Mg2Ge (110) on a t-ZrO2 (100) substrate by r2SCAN+rVV10 -> W_sep 1.46 J m⁻², minimum distance across the interface d_min 1.92 Å, interface dipole barrier 1.65 eV